Computed values

Within PBEsol on HSE06 geometries, a boron dopant on a carbon site (B(C)) in 4H-silicon carbide in P6_3mc (4H polytype, charge state +1, S = 1, at the quasi-cubic C site, approximately Cs symmetry) (remark: the ground state is unsure) is found to have a N↑ − N↓ summed over all B atoms of 0.41 electrons, a N↑ − N↓ summed over all C atoms of 1.24 electrons and a N↑ − N↓ summed over all Si atoms of 0.35 electrons.

Within PBE0-D3(BJ)//ωB97X-D3(BJ), the gas-phase dissociative electron attachment e⁻ + TaCl4(acac) → TaCl4 + acac⁻ (acac: acetylacetonato) (remark: not checked against measurements) is found to have a thermodynamic threshold (T = 0 K) of 1.58 eV.

An In atom (with a share of the trapped electrons; neighbours O at 2.06, 2.15 and 2.23 Å; nearest metal Ga at 2.57 Å; 3.79 Å from the defect) at interstitial H (charge -1; as a hydroxyl; nearest metals Zn at 2.6 Å, Zn at 2.7 Å, Zn at 2.8 Å, In at 2.9 Å and In at 3.3 Å) in amorphous InGaZnO4 generated with a cooling rate of 270 K/ps was studied in r2SCAN ΔSCF (remark: not checked against measurements; a learned potential made the glass; metals trap two of the electrons, and in HSE06 such forms are almost never as stable as charge +1; includes a lasting rearrangement of the glass; without the cell's charged background, about 0.2 eV higher per unit of positive charge), where its XPS chemical shift ΔE_b of the In 3d level relative to its mean in the defect-free film equals -0.15 eV.

Within LDA on r2SCAN+rVV10 geometries, the 8-cation-layer α-Al2O3(01-12) slab (corundum, R-3c) in vacuum (planes indexed using lattice constants 4.8, 4.8, 13.0 Å, after adsorption of 1 H2O on each face of the 24 Å² cell) (remark: not checked against measurements; sensitive to the arrangement of H) is found to have a magnitude of the vacuum potential step across the slab of 0.01 eV.

The reaction O-H* + SnCl4 → O-SnCl3* + HCl on amorphous HfO2 with 6.7 OH per nm² (1.19 nm² cell, gas at 10 Pa) was studied in transition-state theory on r2SCAN+rVV10 (remark: this method missed its lab check on sticking probabilities; a lower path may exist; one patch of a glass that a learned potential made; the saddle may be that of another motion), where its Arrhenius activation energy at 250 °C, relative to the adsorbed state equals 1.43 eV, its log₁₀ of the Arrhenius prefactor for the surface reaction starting from the adsorbed state, in s⁻¹, at 250 °C equals 13.7, its base-10 logarithm of the unimolecular rate constant from the adsorbed state in s⁻¹ at 250 °C equals 0.0, its log10 of the back-reaction rate constant in s⁻¹ at 250 °C equals 12.6 and its decadic logarithm of the reaction probability per incident molecule at 250 °C equals 0.0.

Within ωB97M(2) with measured sublimation enthalpies and rev-vdW-DF2's formation energy of the solid, the reaction WOF4(g) + 5 SiH2I2(g) → WSi2(s) + 2 SiF2(g) + SiO(g) + 10 HI(g) (remark: the same calculation in ωB97M-V missed its lab check) is found to have a heat of reaction at 298 K (ΔH) of 6.07 eV.

polar Pca2₁ Hf0.5Zr0.5O2 containing Mg on 6.25% of cation sites together with compensating O-site vacancies on 3.12% of O sites ((001) film, -2% biaxial strain, one Hf15Zr15Mg2O62 SQS) was studied in DFT-PBEsol (remark: not checked against measurements), where its a-axis lattice parameter equals 5.110 Å, its unit-cell edge b equals 4.939 Å and its lattice constant c equals 5.137 Å.

The etch step (*Ge)(*GeH)GeF2 + HF(g) + H2O(g) → (*Ge)GeF3 + *GeH2 + H2O(g) (HF breaking the Ge-Ge chain bond, with H2O as the proton's relay; once the site has reacted with 1 HF) on slab of Ge(110) whose top-layer atoms are each capped with one H (computational cell spanning 1.36 nm² in the surface plane) was studied in r2SCAN+rVV10 (remark: not checked against measurements), where its co-adsorption energy of the two reactant molecules (negative if bound) equals -0.98 eV, its relative energy of the separated products (separated reactants = 0) equals 0.01 eV, its final-state energy relative to the separated reactants (products still adsorbed) equals -0.26 eV and its desorption energy E_des of the volatile product equals 0.27 eV.

Within DFT (r2SCAN), Ge interstitial in a-TaN (starting positions at the largest voids, after relaxation, mean over sites) (remark: this method missed its lab check; a learned potential made the glass; the glass settled further at some sites; some hops don't start from their lowest state; single hops understate the barrier to diffusion) is found to have a single-hop diffusion barrier, easiest hop of 2.77 eV and a saddle-point solution energy of the lowest-barrier hop vs. bulk Ge of 4.16 eV.

Within harmonic transition-state theory on rev-vdW-DF2, the reaction CH* → C* + H* on Co/Si-terminated CoSi(100) (remark: this method missed its lab check on barriers) is found to have a log10 of the forward rate constant in s⁻¹ at 200 °C of -4.7, a log10 of the forward rate constant in s⁻¹ at 300 °C of -1.5 and a log10 of the forward rate constant in s⁻¹ at 400 °C of 0.7.

Within ωB97M-V//ωB97X-D3(BJ), the gas-phase dissociative ionization e⁻ + AlMeBr2 → AlMeBr + Br⁺ + 2 e⁻ (remark: not checked against measurements) is found to have a thermodynamic threshold (T = 0 K) of 16.08 eV.

The reaction Y-O + H2O → Y-OH + H-O of one molecule with one Y-O bond in amorphous Y2Si2O7 (at one 2.26 Å bond picked for a low product, with the attacked Y bonded to 8 O, and the leaving O to 1 Si and 2 Y at angles of 98° and 141° to the bond) was studied in transition-state theory on r2SCAN+rVV10 (remark: not checked against measurements; a learned potential made the glass; other bonds change too; the attacked bond doesn't fully break; a higher saddle may lie on the way; no tunnelling or back reaction), where its log₁₀ A (pre-exponential factor A in s⁻¹, with zero-point correction, 25 °C) equals 15.0, its log₁₀ A (pre-exponential factor A in s⁻¹, with zero-point correction, 400 °C) equals 14.0 and its log₁₀ A (pre-exponential factor A in s⁻¹, with zero-point correction, 900 °C) equals 13.7.

Within r2SCAN+rVV10, cluster of 3 Mo atoms on Pt(111) (lowest-energy structure found, unreacted with the surface) (remark: this method missed its lab check; the program warned about an electronic state) is found to have a binding energy per atom relative to isolated adatoms (positive = bound) of 0.44 eV, a detachment energy of one atom to an isolated adatom of 1.04 eV, an energy per metal atom referenced to the bulk phase of the metal of 1.04 eV and a mean adsorption energy per atom relative to free atoms (positive = exothermic) of 4.94 eV.

Within ωB97X-D3(BJ), gaseous MoFCl5⁻ (doublet, anion of: pentachlorofluoromolybdenum) is found to have a zero-point energy of 0.234 eV, a lowest harmonic vibrational wavenumber of 77 1/cm and a largest harmonic wavenumber of 656 1/cm.

Within HSE06+D3(BJ), an O vacancy near the interface of a-HfO2 on ML WSe2 (at a depth of 3.5 Å in amorphous HfO2 from interface 2, 4-fold coordinated by Hf) (remark: one site in one model; one charge is only metastable; not converged with the cell's size; a lower structure may be missing; this method missed its lab check; includes rebonding) is found to have a vertical level above valence band of monolayer WSe2 (charge +1 to +2) of 0.40 eV, a lattice relaxation energy following the vertical +1 → +2 transition of 2.00 eV and a ΔQ between the relaxed geometries of charge states +2 and +1 of 11.5 amu^½ Å.

Within DFT (r2SCAN), the magnesium–magnesium complex (Mg(Zn)–Mg(Zn)) in wurtzite zinc oxide (charge 0, atom: Mg with 4 O at 1.96 Å, part of the defect) is found to have a ground-state Bader charge of Mg of 1.66 e.

Within ωB97M-V/SMD//B3LYP-D4, the first intermediate in the aqueous cleavage of the Si-N bond of SiF3-NHSiH3 (a cluster model of silicon nitride) by water (helped by HF) (3 further explicit waters, etchant at 1 mol/L, associative path; at this point: adduct) is found to have a Si(central)–N(leaving) Wiberg index of 0.75, a partial charge on the central Si from IAO population analysis of 1.98 e, an IAO partial charge of the leaving nitrogen atom of -1.19 e and a Wiberg bond order (WBO) of the new silicon–oxygen bond of 0.54.

the gas-phase dissociation Al(O)Me → AlMe + O was studied in ωB97M-V//ωB97X-D3(BJ) (remark: not checked against measurements), where its BDE(0 K) equals 5.13 eV.

Within scalar-relativistic r2SCAN, a two-atom system of uncharged Ni and Zn in free space (lowest-energy electronic state found) is found to have an energy of the next electron configuration found above the lowest at 1.4 Å separation of 0.50 eV, an energy of the next electron configuration found above the lowest at 1.5 Å separation of 0.53 eV, an energy of the next electron configuration found above the lowest at 1.6 Å separation of 0.39 eV, an energy of the next electron configuration found above the lowest at 1.8 Å separation of 0.22 eV, an energy of the next electron configuration found above the lowest at 2 Å separation of 0.26 eV and an energy of the next electron configuration found above the lowest at 2.2 Å separation of 0.21 eV.

Within HSE06+rVV10 on r2SCAN+rVV10 geometries, one molybdenum atom on an unsupported, defect-free monolayer of 1T-PtSe2 (remark: not checked against measurements; a trap on the path costs more to leave) is found to have an energy barrier for passing through the monolayer from the landing site of 0.10 eV.

a bilayer of α-In2Se3-type In2S3 (fourfold side up) on α-In2Se3-type In2S3 (fourfold side down) in AbBcA CaBbC stacking (stacking written from the bottom layer up, anion sites capitalized) was studied in rev-vdW-DF2 (remark: not checked against measurements; sensitive to the choice of valence shells), where its energy relative to AbBcA BcAaB stacking equals 8.68 meV per unit cell and its interlayer gap Δz between the interfacial atomic planes equals 2.934 Å.

Within DFT (r2SCAN), interstitial Cd in diamond cubic Si in Fd-3m (net spin 1 μB at charge +1 and 0 μB at charge 0, in a metastable form at charge +1) (remark: one charge is never the lowest (negative U); one vibration describes it poorly; one charge would lose its carrier to a band; such values missed their lab check) is found to have an effective phonon energy ħΩ in charge state +1, along the +1/0 configuration coordinate of 9 meV, a Huang-Rhys parameter for charge state 0, from the relaxed geometry of charge state +1 of 47, an effective phonon energy ħΩ in charge state 0, along the +1/0 configuration coordinate of 11 meV and a full width at half maximum of the emission band at 0 K for electron capture at charge +1 of 0.06 eV.

Within a collision-limit estimate on r2SCAN-D4//PBE0-D3(BJ), the gas-phase reaction CuCp(C2Me2) → CuCp + butyne (C2Me2: 2-butyne, butyne: 2-butyne) (remark: not checked against measurements) is found to have a log10 k_∞ (s⁻¹), upper bound, 200 °C of -6.1, a log10 k_∞ (s⁻¹), upper bound, 300 °C of -2.1 and a log10 k_∞ (s⁻¹), upper bound, 400 °C of 0.7.

the gas-phase reaction Ge(acac)2 → Ge(acac) + acac (acac: acetylacetonato) was studied in a collision-limit estimate on ωB97M-V//PBE0-D3(BJ) (remark: not checked against measurements), where its log10 k_∞ (s⁻¹), upper bound, 200 °C equals -18.1, its log10 k_∞ (s⁻¹), upper bound, 300 °C equals -11.3 and its log10 k_∞ (s⁻¹), upper bound, 400 °C equals -6.6.